{"formula": "delafossite CuAlO₂", "sg": "#166", "case": "As_O, site fraction 1/14", "xc": "r2SCAN+D3(BJ)-ATM", "total spin moment m_s of the cell [Bohr magnetons]": 1, "largest single-site spin moment (m_max) [Bohr magnetons]": 0.209}
{"formula": "TaNbCAs", "sg": "#164", "case": "Sn_As, site fraction 1/8", "xc": "rMS-RPBEl", "mean density of states in a window of roughly ±0.4 eV centred on E_F [states/eV per atom]": 0.334}
{"formula": "Nb₄CrSi₃", "sg": "#140", "case": "(101) slab, thickness t = 4.4 Å", "xc": "GGA-PBEsol", "vacuum work function [eV]": 4.2}
{"formula": "HfNb₅C₄", "sg": "#12", "xc": "r2SCAN+SOC", "volume [A^3/atom]": 13}